First-principles data

* chalcopyrite CuInS2 [I-42d], Be substituting for Cu, 1 in 8: HSE06 calculated widest DOS gap near the Fermi level EF 1.176 eV, calculated E_LUMO − E_HOMO 0.000 eV; vs lab value: undoped CuInS2 (I-42d): band gap 1.53 eV (bulk)
* AgNCO [#11], Bi_C, 1 in every 8 substituted: HSE06 (remark: doubtful) calculated widest DOS gap near the Fermi level EF 1.945 eV
* KCuSe [#194]: r2SCAN calculated widest DOS gap near the Fermi level EF 0.605 eV, calculated E_LUMO − E_HOMO 0.605 eV
* Zn₈SeTe₇ [#25]: HSE06 calculated widest DOS gap near the Fermi level EF 1.999 eV, calculated E_LUMO − E_HOMO 1.999 eV